First-principles data

Ge (Fd-3m, no. 227), periodically ordered alloy containing 1 Si_Ge per 8 Ge lattice sites, electrically neutral P-43m cell of Ge7Si, tensile test along [111], fully relaxed apart from the imposed strain; DFT-r2SCAN; stored elastic energy at 15% elongation 190.0 meV/atom; stored elastic energy at 17.5% elongation 242.2 meV/atom; stored elastic energy at 20% elongation 294.4 meV/atom; stored elastic energy at 22.5% elongation 344.1 meV/atom
GaN (P63mc), wurtzite structure, in hydrostatic tension; DFT-r2SCAN; E_strain at 0.8% mean linear strain 3.7 meV/atom; E_strain at 2% mean linear strain 22.9 meV/atom; E_strain at 4% mean linear strain 87.3 meV/atom; E_strain at 6% mean linear strain 184.5 meV/atom; E_strain at 8% mean linear strain 308.3 meV/atom; E_strain at 10% mean linear strain 452.7 meV/atom
Si (Fd-3m), ordered alloy with Ge on 1 of 16 Si sites, neutral Si15Ge cell of symmetry F-43m, in shear on (111) along [11-2], other stresses relaxed; DFT-r2SCAN; deformation energy (35% strain in shear) 293.3 meV/atom; deformation energy (38.5% strain in shear) 335.6 meV/atom; deformation energy (42% strain in shear) 378.0 meV/atom; deformation energy (45.5% strain in shear) 418.7 meV/atom
C (Fd-3m, no. 227), under [210] uniaxial tensile stress; DFT-r2SCAN (remark: past the first instability in r2SCAN); stored elastic energy at 20% elongation 558.2 meV/atom; stored elastic energy at 22.5% elongation 669.2 meV/atom; stored elastic energy at 25% elongation 781.1 meV/atom; stored elastic energy at 27.5% elongation 891.8 meV/atom; stored elastic energy at 30% elongation 998.9 meV/atom